DFT results

[HSE06 on r2SCAN geometries] amorphous InGaZnO4 (a-InGaZnO4), O atom (bonded to 1 Ga and 2 Zn; to 1 Ga and 3 Zn without the defect; 3.80 Å from the defect) at interstitial H (charge -1; as a hydroxyl; nearest metals Zn at 2.2 Å, Ga at 2.4 Å, Ga at 2.6 Å, In at 2.7 Å and Ga at 3.1 Å) (remark: such values missed their lab check; a learned potential made the glass; the structure isn't a minimum in HSE06; metals trap two of the electrons, and in HSE06 such forms are almost never as stable as charge +1; includes a lasting rearrangement of the glass): C_Q(¹⁷O) = 4.40 MHz